With LAK + Landauer transport, we obtain for the Al-terminated θ-CuAl2(110) / 4 atomic planes of bcc Mo(110) / Al-terminated θ-CuAl2(110) junction (listed from the bottom up, matched at 5:15:5 surface cells, strained by up to 3.6%, each crystal's close-packed rows turned from the last one's by 2° then 2°) (remark: the same calculation in r2SCAN missed its lab check on sharp joins of pure metals; an idealized interface; may not be converged) a specific resistance of 1.93 fΩ m², a mean electron reflection probability of 62.5 % and a Landauer conductance per area of 0.3234 ×10¹⁵ S/m².

With PBEsol + Landauer transport, we obtain for the Σ3 (110) twist grain boundary in rock-salt TiN (remark: the same calculation in r2SCAN missed its lab check on pure metals' clean boundaries) a specific resistance of 2.77 fΩ m², a mean electron reflection probability of 77.7 % and a Landauer conductance per area of 0.2806 ×10¹⁵ S/m².

Calculations on the W/S/W sandwich with bcc (110) leads and an S coverage of 7 atoms/nm² (listed from the bottom up, close-packed rows parallel) with PBEsol + Landauer transport (remark: the same calculation in r2SCAN missed its lab check on sharp joins of pure metals; an idealized interface) yield a specific resistance of 1.48 fΩ m², a mean electron reflection probability of 56.8 % and a Landauer conductance per area of 0.3845 ×10¹⁵ S/m².

Calculations on the hcp Ru (21-34) twin boundary with PBEsol + Landauer transport (remark: the same calculation in r2SCAN missed its lab check) yield a specific resistance of 0.635 fΩ m², a mean electron reflection probability of 52.0 % and a Landauer conductance per area of 0.8200 ×10¹⁵ S/m².